Computed values

bare rhodium (111) substrate, band of the symmetric Ru-C stretch of CH bonded to two C and Ru (one mode per cell) at the reacting site after the step RuCp2 → Ru(C5H5)* + C5H5*, 1.0 nm² cell
functional: rev-vdW-DF2
remark: the product may have lower forms
mean length of the stretching bonds: 2.243 Å

α-cristobalite SiO2(101) with 4.9 single silanols per nm², band of the C-C stretch of CH2 bonded to two C (mixed with the rock of CH2 bonded to two C; the 2nd highest in wavenumber of 4 such; one mode per cell) at the reacting site after the step O-H* + Ir(EtCp)(cod) → O-Ir(cod)* + EtCpH (cod = 1,5-cyclooctadiene), 1.6 nm² cell
functional: rev-vdW-DF2
remark: the product may have lower forms
mean length of the stretching bonds: 1.533 Å

β-Si3N4(0001) with 6.0 NH2 and 6.0 NH per nm², band of the Ru-C stretch of CH bonded to two C and Ru (mixed with the Ru-C stretch of C bonded to three C and Ru; one mode per cell) at the reacting site after the step N-H* + Ru(EtCp)(dmpd) → N-Ru(EtCp)* + Hdmpd (dmpd = 2,4-dimethylpentadienyl), 1.5 nm² cell
functional: PBEsol
remark: the product may have lower forms
mean length of the stretching bonds: 2.090 Å

bare Ir(111), band of the symmetric N-H stretch of NH2 bonded to two Ir (2 modes per cell) at the reacting site after the step N2H4 → NH2* + NH2* (N2H4 dissociates at its N-N bond), 1.0 nm² cell
functional: rev-vdW-DF2
remark: the product may have lower forms
mean length of the stretching bonds: 1.026 Å

otherwise H-covered Si(001)-2×1, band of the Si-H stretch of SiH3 bonded to C (2 modes per cell) at the reacting site after the step Si2H6(g) → SiH3* + SiH3* (at the two atoms of one dimer (bare Si and bare C)), 2.4 nm² cell
functional: PBEsol
remark: the product may have lower forms
mean length of the stretching bonds: 1.503 Å

bare aluminum (111) substrate, band of the symmetric C-H stretch of CH3 bonded to N (one mode per cell) at the reacting site after the step SiMe3(NMe2) → SiMe3* + NMe2*, 1.1 nm² cell
functional: rev-vdW-DF2
remark: the product may have lower forms
mean length of the stretching bonds: 1.113 Å

AlN(10-10), with one F on each top Al and one H on each top N, band of the antisymmetric Al-N stretch of NH bonded to three Al (7 modes per cell), 0.9 nm² cell
functional: rev-vdW-DF2
mean length of the stretching bonds: 1.893 Å

bare MgO(100), band of the Mg-N stretch of N bonded to two C and Mg (mixed with the skeletal bend at N bonded to two C and Mg; motion of the slab's own bonds; one mode per cell) at the reacting site after the step SiMe3(NMe2) → SiMe3* + NMe2*, 1.4 nm² cell
functional: rev-vdW-DF2
remark: the product may have lower forms
mean length of the stretching bonds: 2.077 Å

hydroxylated α-Al2O3(0001), with 15.3 bridging OH per nm², band of the O-H stretch of weakly hydrogen-bonded OH bonded to two Al (the 2nd highest in wavenumber of 3 such; 2 modes per cell) at the reacting site after the step Ru(dmbd)(CO)3 → Ru(dmbd)(CO)2* + CO (dmbd = 2,3-dimethylbutadiene), 1.4 nm² cell
functional: r2SCAN+rVV10
remark: the product may have lower forms
mean length of the stretching bonds: 0.961 Å
Cartesian force constant between the bond's two atoms (along the bond): 48.8 eV/Å²
hydrogen-bond length from H to C or O: 2.33 Å

hydroxylated (0001) face of La2O3 in the hexagonal phase with an areal density of 10.0 OH per nm², band of the La-O stretch of O bonded to Hf and three La (mixed with the La-O stretch of OH bonded to three La; the lower in wavenumber of 2 such; one mode per cell) at the reacting site after the step O-H* + O-HfCl3* → (O)2HfCl2* + HCl (earlier: HfCl4 binds at O-H and loses Cl as HCl), 1.2 nm² cell
functional: r2SCAN+rVV10
remark: one of several forms of this termination; the product may have lower forms
mean length of the stretching bonds: 2.573 Å
Cartesian force constant between the bond's two atoms (along the bond): 0.8 eV/Å²

H-terminated Ge(111) (one H per surface Ge atom), band of the antisymmetric Si-C stretch of CH3 bonded to Si (mixed with the rock of CH3 bonded to Si; 2 modes per cell) at the reacting site after the step Ge-H* + SiMe3(NMe2) → Ge-SiMe3* + HNMe2, 1.2 nm² cell
functional: rev-vdW-DF2
remark: the product may have lower forms
mean length of the stretching bonds: 1.881 Å

bare tungsten (110) substrate, band of the symmetric W-C stretch of C bonded to Mo, O and three W (mixed with the skeletal bend at C bonded to Mo, O and three W; the higher in wavenumber of 2 such; one mode per cell) at the reacting site after the step Mo(CO)6 → Mo(CO)5* + CO*, 1.1 nm² cell
functional: rev-vdW-DF2
remark: the product may have lower forms
mean length of the stretching bonds: 2.215 Å

HfO2(-111) (monoclinic, hydroxylated, terminal OH 2.3/nm², bridging OH 2.3/nm²), band of the O-H stretch of OH bonded to Hf (one mode per cell) at the reacting site before the step O-H* + O-Hf(OH)3* → (O)2Hf(OH)2* + H2O (earlier: HfCl4 binds at O-H and loses Cl as HCl, then H2O replaces the grafted group's Cl with OH, releasing HCl (three times)), 1.3 nm² cell
functional: PBEsol
mean length of the stretching bonds: 0.963 Å

a-InGaZnO4 (6.9 OH/nm²), band of the Si-O stretch of O bonded to Ga and Si (one mode per cell) at the reacting site after the step O-SiH2(NHtBu)* + H2O → O-SiH2(OH)* + tBuNH2 (earlier: SiH2(NHtBu)2 binds at O-H and loses NHtBu as tBuNH2), 1.2 nm² cell
functional: PBEsol
remark: one small patch, and a learned potential made the glass; the product may have lower forms
mean length of the stretching bonds: 1.621 Å

Ru(0001), with a quarter layer of O in hcp hollows (2×2), band of the antisymmetric C-H stretch of CH3 bonded to Pt (4 modes per cell) at the reacting site after the step Pt(MeCp)Me3 → Pt(MeCp)Me2* + Me*, 1.0 nm² cell
functional: rev-vdW-DF2
remark: the product may have lower forms
mean length of the stretching bonds: 1.100 Å

bare Mo(110), band of the antisymmetric C-H stretch of CH3 bonded to O (2 modes per cell) at the reacting site before the step OMe* + H* → MeOH (earlier: MeOH dissociates at a bond to H), 1.1 nm² cell
functional: PBEsol
mean length of the stretching bonds: 1.103 Å

OH-terminated monoclinic ZrO2(-111) (4.5 bridging OH nm⁻²), band of the Hf-Cl stretch of Cl bonded to Hf (one mode per cell) at the reacting site before the step O-H* + O-HfCl3* → (O)2HfCl2* + HCl (earlier: HfCl4 binds at O-H and loses Cl as HCl), 1.3 nm² cell
functional: PBEsol
mean length of the stretching bonds: 2.380 Å

zinc-blende ZnS(110), with one H2S for each top Zn, a third of them split into SH and H, band of the S-H stretch of weakly hydrogen-bonded SH2 bonded to Zn (the 3rd highest in wavenumber of 3 such; 2 modes per cell) at the reacting site before the step S-H* + SiMe3(NMe2) → S-SiMe3* + HNMe2, 1.2 nm² cell
functional: rev-vdW-DF2
mean length of the stretching bonds: 1.384 Å